Br-covered W(110) (0.9 Br atoms per nm² on the terrace), etch step *WBr2 + *Br → WBr3(g) (the W is an adatom, and takes Br from the terrace), 1.13 nm^2 surface supercell | r2SCAN+rVV10 | Bader charge of the reacting Br atom at the transition state: -0.53 e
bare Ir(111), reaction Br* + H* → HBr (ligand's removal by adsorbed hydrogen; following HBr → Br* + H*), 1.02 nm² cell | r2SCAN+rVV10 | Bader charge of the reacting Br atom at the transition state: -0.07 e | Bader charge of the reacting H atom at the transition state: 0.18 e